| compound | symmetry | system | method | remark | result |
|---|---|---|---|---|---|
| CuCaAs (11-20) | P-6m2, hexagonal | film thickness 4.1 Å | DFT (LDA) | doubtful: it includes the strain energy of another functional's geometry | surface energy σ 1.1 J m-2 |
| Cs2MnF2Cl4 | I4/mmm | neutral Mn vacancy, 36-atom cell | hybrid DFT (HSE06) | doubtful: the cell's symmetry or starting geometry may have kept it from a lower structure | theoretical max. energy gap near E_F 0.611 eV; theoretical energy of the lowest unoccupied state relative to the highest occupied state 0.000 eV |